Simulation summary

Fe3Al2Si3 (space group P-1); MS2 (remark: doubtful: it includes the strain energy of another functional's geometry); ΔHf: -0.36 eV atom⁻¹
Hg2CdSe2Te (space group Cmc21, orthorhombic); hybrid DFT (HSE06) (remark: doubtful: it includes the strain energy of another functional's geometry); ΔHf: -0.41 eV atom⁻¹